DFT results

With r2SCAN, we obtain for missing O atom with N added, near the boundary of amorphous HfO2 on amorphous In3GaZn2O8 (0.0 Å deep in a-HfO2, measured from interface 2) (remark: one site in one model; one charge is only metastable; the glass itself may hold the carrier; a nearby site is lower; a lower state of another sort isn't counted; includes a wider rearrangement of the stack; the same calculation in HSE06 missed its lab check) a transition level above valence band of amorphous In3GaZn2O8 (+5/+4) of -0.14 eV.